Computed values

4H-SiC (space group P6$_{3}$mc), Sc on the Si site next to an interstitial O atom, 4H stacking, defect charge -1, Si site with 4×C at 1.88 to 1.89 Å plus C site with 4×Si at 1.89 Å; DFT-r2SCAN (remark: such values missed their lab check); initial-state C 1s core-level binding-energy shift relative to the perfect crystal, averaged over 2 atoms 3.1 Å from the defect center: -0.47 eV; initial-state Si 2p core-level binding-energy shift relative to the perfect crystal, averaged over 2 atoms 3.6 Å from the defect center: -0.56 eV; initial-state ΔBE(C 1s) vs. defect-free crystal (single atom at r = 3.8 Å from defect center): -0.07 eV; initial-state ΔBE(C 1s) vs. defect-free crystal (single atom at r = 3.9 Å from defect center): 0.02 eV; initial-state ΔBE(Si 2p) vs. defect-free crystal (single atom at r = 4.0 Å from defect center): -0.59 eV